Calculated properties

When the gas-phase reaction SiCl3(NH2) → SiCl3 + NH2 is calculated with PBE0-D3(BJ), the length of the Si-N bond to the dissociating ligand before dissociation is 1.683 Å, the summed Wiberg-Mayer bond order to the departing ligand is 0.90, the relaxed force constant of the bond that breaks is 444 N/m, the QTAIM charge of the leaving ligand in the reactant is -0.75 e and the electronic dissociation energy to unrelaxed fragments is 460 kJ/mol.
We ran PBE0-D3(BJ) on the gas-phase reaction SiCl4(NH2Me) → SiCl4 + MeNH2 and found that its length of the Si-N bond to the dissociating ligand before dissociation is 2.067 Å, its summed Wiberg-Mayer bond order to the departing ligand is 0.41, its relaxed force constant of the bond that breaks is 71 N/m, its QTAIM charge of the leaving ligand in the reactant is 0.06 e and its electronic dissociation energy to unrelaxed fragments is 142 kJ/mol.
We ran PBE0-D3(BJ) on the gas-phase reaction Si(NH2)4 → Si(NH2)3 + NH2 and found that its length of the Si-N bond to the dissociating ligand before dissociation is 1.718 Å, its summed Wiberg-Mayer bond order to the departing ligand is 0.84, its relaxed force constant of the bond that breaks is 396 N/m, its QTAIM charge of the leaving ligand in the reactant is -0.79 e and its electronic dissociation energy to unrelaxed fragments is 481 kJ/mol.
We ran PBE0-D3(BJ) on the gas-phase reaction SiCl3(NMe2) → SiCl3 + NMe2 and found that its length of the Si-N bond to the dissociating ligand before dissociation is 1.685 Å, its summed Wiberg-Mayer bond order to the departing ligand is 0.88, its relaxed force constant of the bond that breaks is 467 N/m, its QTAIM charge of the leaving ligand in the reactant is -0.73 e and its electronic dissociation energy to unrelaxed fragments is 402 kJ/mol.
We ran PBE0-D3(BJ) on the gas-phase reaction Si(NMe2)3(NSi2H6) → Si(NMe2)3 + NSi2H6 (NSi2H6: disilylamido) and found that its length of the Si-N bond to the dissociating ligand before dissociation is 1.737 Å, its summed Wiberg-Mayer bond order to the departing ligand is 0.77, its relaxed force constant of the bond that breaks is 356 N/m, its QTAIM charge of the leaving ligand in the reactant is -0.81 e and its electronic dissociation energy to unrelaxed fragments is 516 kJ/mol.
We ran PBE0-D3(BJ) on the gas-phase reaction SiF4(NHMe2) → SiF4 + HNMe2 and found that its length of the Si-N bond to the dissociating ligand before dissociation is 2.066 Å, its summed Wiberg-Mayer bond order to the departing ligand is 0.39, its relaxed force constant of the bond that breaks is 77 N/m, its QTAIM charge of the leaving ligand in the reactant is 0.10 e and its electronic dissociation energy to unrelaxed fragments is 170 kJ/mol.
When the gas-phase reaction SiCl3(NEtMe) → SiCl3 + NEtMe is calculated with PBE0-D3(BJ), the length of the Si-N bond to the dissociating ligand before dissociation is 1.684 Å, the summed Wiberg-Mayer bond order to the departing ligand is 0.89, the relaxed force constant of the bond that breaks is 468 N/m, the QTAIM charge of the leaving ligand in the reactant is -0.73 e and the electronic dissociation energy to unrelaxed fragments is 410 kJ/mol.
We ran PBE0-D3(BJ) on the gas-phase reaction SiMe3(NHMe) → SiMe3 + NHMe and found that its length of the Si-N bond to the dissociating ligand before dissociation is 1.729 Å, its summed Wiberg-Mayer bond order to the departing ligand is 0.87, its relaxed force constant of the bond that breaks is 378 N/m, its QTAIM charge of the leaving ligand in the reactant is -0.79 e and its electronic dissociation energy to unrelaxed fragments is 421 kJ/mol.
We ran PBE0-D3(BJ) on the gas-phase reaction Si(NHtBu)4 → Si(NHtBu)3 + NHtBu and found that its length of the Si-N bond to the dissociating ligand before dissociation is 1.717 Å, its summed Wiberg-Mayer bond order to the departing ligand is 0.83, its relaxed force constant of the bond that breaks is 415 N/m, its QTAIM charge of the leaving ligand in the reactant is -0.79 e and its electronic dissociation energy to unrelaxed fragments is 450 kJ/mol.
When the gas-phase reaction SiF3(NHMe) → SiF3 + NHMe is calculated with PBE0-D3(BJ), the length of the Si-N bond to the dissociating ligand before dissociation is 1.669 Å, the summed Wiberg-Mayer bond order to the departing ligand is 0.91, the relaxed force constant of the bond that breaks is 525 N/m, the QTAIM charge of the leaving ligand in the reactant is -0.75 e and the electronic dissociation energy to unrelaxed fragments is 470 kJ/mol.
We ran PBE0-D3(BJ) on the gas-phase reaction SiMe3(NC4H8) → SiMe3 + NC4H8 (NC4H8: pyrrolidino) and found that its length of the Si-N bond to the dissociating ligand before dissociation is 1.731 Å, its summed Wiberg-Mayer bond order to the departing ligand is 0.84, its relaxed force constant of the bond that breaks is 376 N/m, its QTAIM charge of the leaving ligand in the reactant is -0.79 e and its electronic dissociation energy to unrelaxed fragments is 400 kJ/mol.
We ran PBE0-D3(BJ) on the gas-phase reaction Si(NMe2)3(OH) → Si(NMe2)2(OH) + NMe2 and found that its length of the Si-N bond to the dissociating ligand before dissociation is 1.716 Å, its summed Wiberg-Mayer bond order to the departing ligand is 0.82, its relaxed force constant of the bond that breaks is 423 N/m, its QTAIM charge of the leaving ligand in the reactant is -0.79 e and its electronic dissociation energy to unrelaxed fragments is 414 kJ/mol.